DFT results

1. RhAl (Pm-3m), Zn on Al's site: DFT (r2SCAN) (remark: not checked against measurements) heat of solution of zinc (references: bulk Zn and bulk Al) 0.84 eV